Calculated properties

| Crystal | Symmetry | System | Theory | Remark | Result |
|---|---|---|---|---|---|
| RbAgO2 | #15 | (100) surface plane, 9.8 Å thick | DFT (PBEsol) | - | surface energy 0.44 J/m2 |
| TaMoB | - | (001) surface slab, thickness ≈ 8 Å, indices referred to the ordered cell, W substituted for the outermost Mo | HSE06 hybrid DFT | - | density of states within about 0.2 eV of the Fermi level 0.444 states/eV per atom |
| MgZrPd2 | #225 | (110) surface plane, 6.9 Å thick | r2SCAN meta-GGA | doubtful | density of states within about 0.2 eV of the Fermi level 0.718 states/eV per atom |
| Ti4AgC3 | P63/mmc | - | AM05 | - | density of states within about 0.4 eV of the Fermi level 0.470 states/eV per atom |
| Ta2AlC MAX phase | #194 | substitutional In impurity at the Ta site (InTa), on 1 of 16 sublattice sites | r2SCAN meta-GGA | - | density of states within about 0.4 eV of the Fermi level 0.281 states/eV per atom |
| CaCu2O3 | #59 | substitutional H impurity at the O site (HO) (4-fold site), 8.33% H substitution | rMS-RPBEl | - | density of states within about 0.4 eV of the Fermi level 0.270 states/eV per atom |
| FePt4Pd | P4/mmm | (101) surface, 10.6 Å film | HSE06 hybrid DFT | doubtful: it includes the strain energy of another functional's geometry | surface energy 1.83 J/m2 |
| Zr2InAl | Pmmm | (110) surface, 5.0 Å film | r2SCAN meta-GGA | - | mean distance to the nearest neighbour 2.978 Å; distance between the film's outermost nuclei 2.787 Å; shortest distance between two atoms 2.924 Å |